Calculated properties

With rVV10, we obtain for In2SeS (space group Imm2) (remark: without LO-TO splitting) a highest Γ-point phonon frequency of 270 cm^-1.